DFT results

DFT-HSE06 predicts that a (100) surface slab of V₃Mo (approx. thickness: 9 Å, orientation: {100} (parent cubic basis), substitution: Ta for outermost V) has a work function of 4.3 eV. DFT-PBEsol predicts that PbCd₃SnTe₅ (No. 8) has a ΔEf of -0.3 eV per atom.